formula & system & method & remark & bond dissociation energy at 0 K [eV] \\
\hline
NH$_{2}$OH → HONH + H (gas phase) & parent molecule: hydroxylamine & CCSD(T)//ωB97X-D3(BJ) & not checked against measurements & 3.58 \\
the gas-phase dissociation YMeCl2 → YCl2 + CH3 & - & ωB97M-V//ωB97X-D3(BJ) & not checked against measurements & 2.97 \\
dissociation of gaseous Se(SiH$_{3}$)$_{2}$ into Se(SiH$_{3}$) and SiH$_{3}$ & - & ωB97M-V//ωB97X-D3(BJ) & not checked against measurements & 3.25 \\
the gas-phase dissociation IrMe → Ir + CH3 & - & B2GP-PLYP-D3(BJ)//ωB97X-D3(BJ) & not checked against measurements & 2.86 \\